Compound	System	Functional	Remark	Result
gaseous TiF3(NH3)	name: amminetrifluorotitanium	ωB97M-V//ωB97X-D3(BJ)	-	energy change of the cation on relaxation from the neutral geometry -0.73 eV
CCHCCHCHCC on O-precovered Ru(0001) (7.9 O/nm²)	1.02 nm² surface supercell	r²SCAN+rVV10//rev-vdW-DF2	the same calculation in rev-vdW-DF2 missed its lab check on clean surfaces	energy of formation from CH₄(g) and H₂(g) 10.35 eV; ΔE_ads relative to the clean surface (positive = weaker adsorption) 2.49 eV
amorphous SiO₂ with a surface F coverage of 4.1 nm⁻²	etch step (*O)SiF3 + ClF3(g) → *OClF2 + SiF4(g) (ClF3 breaking the last Si-O back bond; once the site has reacted with 1 HF), four-coordinate Si site, Si-F = 1.56/1.57/1.57 Å and Si-O = 1.61 Å in the initial state, 1.61 Å bond dissociates, 1.45 nm² periodic cell	HSE06-D3(BJ)//r²SCAN+rVV10 with a CCSD(T) cluster correction	not checked against measurements; a better way to the gas may need less; one patch of a glass that a learned potential made; one site of one small amorphous model; other bonds change too; the surface is metastable, as it has a lower form	desorption energy E_des of the volatile product 0.36 eV
CF₂ adsorbed on W(110)-(2×1)-O with 0.5 ML O in threefold hollows	not dissociated, surface concentration 0.88E14 cm-2	r²SCAN+rVV10	at best metastable, as a reacted form is lower in r2SCAN+rVV10	deformation energy of the surface 0.20 eV; energy cost of distorting the adsorbate from its free geometry to its adsorbed geometry 0.46 eV; ΔE_int of the deformed adsorbate and slab -3.13 eV; non-local van der Waals contribution to the adsorption energy -0.28 eV; change in zero-point energy upon adsorption 0.05 eV; maximum harmonic frequency of the adsorbate 1108 cm^-1